Calculated properties

1. NH2* on Al/Sc-terminated Al3Sc(111), 1.16 nm² cell: RPBE//rev-vdW-DF2 (remark: not checked against measurements) average formation energy per adsorbate with respect to NH3 and H2 gases, 11.2 adsorbates/nm² -0.11 eV, average formation energy per adsorbate with respect to NH3 and H2 gases, 12.1 adsorbates/nm² 0.04 eV
2. atomic H adlayer on Mo(110), 1.12 nm² cell: rev-vdW-DF2 average formation energy per adsorbate at a coverage of 0.9 nm⁻², relative to gas-phase H2 -0.70 eV, average formation energy per adsorbate at a coverage of 2.7 nm⁻², relative to gas-phase H2 -0.72 eV, average formation energy per adsorbate at a coverage of 5.3 nm⁻², relative to gas-phase H2 -0.72 eV, average formation energy per adsorbate at a coverage of 8.0 nm⁻², relative to gas-phase H2 -0.73 eV, average formation energy per adsorbate at a coverage of 10.7 nm⁻², relative to gas-phase H2 -0.73 eV, average formation energy per adsorbate at a coverage of 14.3 nm⁻², relative to gas-phase H2 -0.72 eV
3. overlayer of NH2 species on the NiSi(010) slab terminated by both Ni and Si atoms (bulk axes b < a < c), 1.16 nm² cell: RPBE//rev-vdW-DF2 (remark: not checked against measurements) average formation energy per adsorbate with respect to NH3 and H2 gases, 0.9 adsorbates/nm² -0.49 eV, average formation energy per adsorbate with respect to NH3 and H2 gases, 3.5 adsorbates/nm² -0.49 eV, average formation energy per adsorbate with respect to NH3 and H2 gases, 5.2 adsorbates/nm² -0.44 eV, average formation energy per adsorbate with respect to NH3 and H2 gases, 6.9 adsorbates/nm² -0.36 eV, average formation energy per adsorbate with respect to NH3 and H2 gases, 7.8 adsorbates/nm² -0.24 eV
4. C5H4Me adsorbate layer on the (111) facet of Pt, 1.29 nm² cell: optB88-vdW//rev-vdW-DF2 (remark: not checked against measurements; a forced packing, past saturation) average formation energy per adsorbate with respect to CH4 and H2 gases, 3.9 adsorbates/nm² 5.68 eV
5. oxygen adatom layer on the CoSi2(110) surface exposing both cobalt and silicon, 1.21 nm² cell: optB88-vdW//rev-vdW-DF2 (remark: not checked against measurements; the surface itself rearranges; at best metastable in rev-vdW-DF2; the program warned about an electronic state; may be far too high, as forms that rebuild the surface were set aside) average formation energy per adsorbate at a coverage of 19.8 nm⁻², relative to gas-phase O2 -3.33 eV
6. OH* on Al/Ni-terminated NiAl(110), 0.94 nm² cell: RPBE//rev-vdW-DF2 (remark: not checked against measurements; the surface itself rearranges; lies above a mixture of thinner and denser layers in rev-vdW-DF2) average formation energy per adsorbate with respect to H2O and H2 gases, 10.7 adsorbates/nm² -0.40 eV
7. an adlayer of SiH3 on Cu(111), 0.9 nm² cell: r2SCAN+rVV10//rev-vdW-DF2 average formation energy per adsorbate with respect to SiH4 and H2 gases, 1.1 adsorbates/nm² -0.80 eV, average formation energy per adsorbate with respect to SiH4 and H2 gases, 2.2 adsorbates/nm² -0.80 eV, average formation energy per adsorbate with respect to SiH4 and H2 gases, 3.3 adsorbates/nm² -0.79 eV, average formation energy per adsorbate with respect to SiH4 and H2 gases, 4.4 adsorbates/nm² -0.80 eV, average formation energy per adsorbate with respect to SiH4 and H2 gases, 5.5 adsorbates/nm² -0.76 eV, average formation energy per adsorbate with respect to SiH4 and H2 gases, 6.7 adsorbates/nm² -0.62 eV
8. P-covered tetragonal MoSi2(112) surface with Si termination (atomic P adlayer), 1.24 nm² cell: rev-vdW-DF2 (remark: not checked against measurements; the surface itself rearranges) average formation energy per adsorbate with respect to PH3 and H2 gases, 7.3 adsorbates/nm² -0.78 eV
9. an adlayer of atomic N on Al/Ir-terminated IrAl(110), 1.02 nm² cell: rev-vdW-DF2 (remark: not checked against measurements) average formation energy per adsorbate at a coverage of 1.0 nm⁻², relative to gas-phase N2 0.06 eV, average formation energy per adsorbate at a coverage of 3.9 nm⁻², relative to gas-phase N2 0.15 eV
10. adsorbed layer of Cl atoms on Si-terminated NbSi2(10-12), 1.53 nm² cell: optB88-vdW//rev-vdW-DF2 (remark: not checked against measurements; the surface itself rearranges; at best metastable in rev-vdW-DF2; may be far too high, as forms that rebuild the surface were set aside) average formation energy per adsorbate at a coverage of 13.0 nm⁻², relative to gas-phase Cl2 -1.40 eV
11. adlayer of EtCp on Si-terminated IrSi(011) (axes b < a < c), 1.57 nm² cell: r2SCAN+rVV10//rev-vdW-DF2 (remark: not checked against measurements) average formation energy per adsorbate with respect to CH4 and H2 gases, 5.1 adsorbates/nm² 7.30 eV
12. SiH adlayer on the Si-terminated TaSi2(10-12) surface, 1.53 nm² cell: r2SCAN+rVV10//rev-vdW-DF2 (remark: not checked against measurements; the surface itself rearranges) average formation energy per adsorbate with respect to SiH4 and H2 gases, 7.9 adsorbates/nm² -0.53 eV, average formation energy per adsorbate with respect to SiH4 and H2 gases, 11.8 adsorbates/nm² -0.30 eV
13. oxygen adatom layer on the CoAl(110) surface exposing both aluminum and cobalt, 0.91 nm² cell: r2SCAN+rVV10//rev-vdW-DF2 (remark: not checked against measurements; the energy of spin polarization is rev-vdW-DF2's; the slab's lower magnetic state isn't used) average formation energy per adsorbate at a coverage of 4.4 nm⁻², relative to gas-phase O2 -3.54 eV, average formation energy per adsorbate at a coverage of 6.6 nm⁻², relative to gas-phase O2 -3.56 eV, average formation energy per adsorbate at a coverage of 8.8 nm⁻², relative to gas-phase O2 -3.58 eV, average formation energy per adsorbate at a coverage of 11.0 nm⁻², relative to gas-phase O2 -3.51 eV
14. Cl* adlayer on Si-terminated ZrSi2(021) (cell axes c < a < b), 0.92 nm² cell: optB88-vdW//rev-vdW-DF2 (remark: not checked against measurements) average formation energy per adsorbate at a coverage of 1.1 nm⁻², relative to gas-phase Cl2 -2.54 eV, average formation energy per adsorbate at a coverage of 3.3 nm⁻², relative to gas-phase Cl2 -2.50 eV, average formation energy per adsorbate at a coverage of 4.4 nm⁻², relative to gas-phase Cl2 -2.36 eV, average formation energy per adsorbate at a coverage of 5.5 nm⁻², relative to gas-phase Cl2 -2.25 eV, average formation energy per adsorbate at a coverage of 6.6 nm⁻², relative to gas-phase Cl2 -2.19 eV
15. Cp overlayer on the (111) face of iridium, 1.61 nm² cell: optB88-vdW//rev-vdW-DF2 (remark: not checked against measurements) average formation energy per adsorbate with respect to CH4 and H2 gases, 0.6 adsorbates/nm² 3.75 eV, average formation energy per adsorbate with respect to CH4 and H2 gases, 1.2 adsorbates/nm² 3.84 eV, average formation energy per adsorbate with respect to CH4 and H2 gases, 1.9 adsorbates/nm² 3.94 eV, average formation energy per adsorbate with respect to CH4 and H2 gases, 2.5 adsorbates/nm² 4.01 eV, average formation energy per adsorbate with respect to CH4 and H2 gases, 3.1 adsorbates/nm² 4.44 eV, average formation energy per adsorbate with respect to CH4 and H2 gases, 3.7 adsorbates/nm² 4.81 eV
16. Al(CH3)/Ru(0001), 1.02 nm² cell: optB88-vdW//rev-vdW-DF2 (remark: not checked against measurements; at best metastable in rev-vdW-DF2; a forced packing, past saturation) mean reaction energy per adsorbate for forming the adlayer from Al(s), CH4(g) and H2(g), at 12.8 nm⁻² -0.09 eV, mean reaction energy per adsorbate for forming the adlayer from Al(s), CH4(g) and H2(g), at 13.8 nm⁻² 0.38 eV
17. layer of adsorbed N(CH3)2 on Si-terminated C49 TiSi2(021) (lattice parameters a < c < b), 1.36 nm² cell: rev-vdW-DF2 (remark: not checked against measurements) integral formation energy per adsorbate at 5.2 nm⁻² coverage, vs. CH4(g), NH3(g) and H2(g) 1.33 eV, integral formation energy per adsorbate at 5.9 nm⁻² coverage, vs. CH4(g), NH3(g) and H2(g) 1.56 eV
18. OH adlayer on the Al-terminated Al3Ta(110) surface, 1.4 nm² cell: RPBE//rev-vdW-DF2 (remark: not checked against measurements; the surface itself rearranges; may be far too high, as forms that rebuild the surface were set aside) average formation energy per adsorbate with respect to H2O and H2 gases, 12.9 adsorbates/nm² -1.01 eV
19. an adlayer of atomic O on Si-terminated NiSi2(111), 1.15 nm² cell: rev-vdW-DF2 (remark: not checked against measurements; the surface itself rearranges; lies above a mixture of thinner and denser layers in rev-vdW-DF2; may be far too high, as forms that rebuild the surface were set aside) average formation energy per adsorbate at a coverage of 10.4 nm⁻², relative to gas-phase O2 -2.86 eV
20. an adlayer of atomic Br on Hf/N-terminated HfN(100), 1.03 nm² cell: optB88-vdW//rev-vdW-DF2 (remark: not checked against measurements; the surface itself rearranges; at best metastable in rev-vdW-DF2; a forced packing, past saturation; the program warned about an electronic state) average formation energy per adsorbate at a coverage of 10.7 nm⁻², relative to gas-phase Br2 -1.89 eV
21. adlayer of atomic Si on Ru/Si-terminated CsCl-type RuSi(110), 0.97 nm² cell: rev-vdW-DF2 (remark: not checked against measurements; lies above a mixture of thinner and denser layers in rev-vdW-DF2) average formation energy per adsorbate with respect to SiH4 and H2 gases, 4.1 adsorbates/nm² -0.32 eV, average formation energy per adsorbate with respect to SiH4 and H2 gases, 6.2 adsorbates/nm² -0.31 eV, average formation energy per adsorbate with respect to SiH4 and H2 gases, 8.2 adsorbates/nm² -0.34 eV
22. CHC* adlayer on β-Mo2N(001) (Mo/N termination), 1.08 nm² cell: r2SCAN+rVV10//rev-vdW-DF2 (remark: not checked against measurements; the surface itself rearranges; a forced packing, past saturation) average formation energy per adsorbate with respect to CH4 and H2 gases, 13.0 adsorbates/nm² 4.11 eV
23. an adlayer of atomic Cl on Si-terminated Mo5Si3(110), 1.01 nm² cell: optB88-vdW//rev-vdW-DF2 (remark: not checked against measurements; the surface itself rearranges; at best metastable in rev-vdW-DF2) average formation energy per adsorbate at a coverage of 10.9 nm⁻², relative to gas-phase Cl2 -1.63 eV
24. atomic O adlayer on Rh(111), 1.01 nm² cell: r2SCAN+rVV10//rev-vdW-DF2 (remark: the slab's lower magnetic state isn't used) average formation energy per adsorbate at a coverage of 13.9 nm⁻², relative to gas-phase O2 -1.67 eV, average formation energy per adsorbate at a coverage of 15.9 nm⁻², relative to gas-phase O2 -1.56 eV